Computed values

We ran r2SCAN on r2SCAN+rVV10 geometries on a surface Rh atom (bonded to H and 9 Rh, and to Si of the adsorbate; 0.1 Å above the adsorbate-free surface's top heavy atom; one of 3 alike) beside reacted SiH3Cl (split into ClSi (on Rh) and 3 × H (on Rh)) on clean Rh(111) surface (at a coverage of 1.01/nm²) (remark: other products may be lower) and found that its Q_Bader of Rh (ground state) is -0.32 e and its final-state Bader charge of Rh, including the core-hole charge is -0.36 e.